Compound & Theory & Valence offset (film less substrate) [eV] & Conduction offset (film less substrate) [eV] \\
\hline
tetragonal BaMoO$_{4}$(001)/cubic FeS$_{2}$(100) heterostructure & r2SCAN+rVV10 with HSE06 band edges & -2.65 & 0.631 \\